Computed values

CuRh2Si [Immm, #71] was studied in DFT-HSE06, where its density of states within about 0.4 eV of the Fermi energy equals 0.264 states/eV per atom.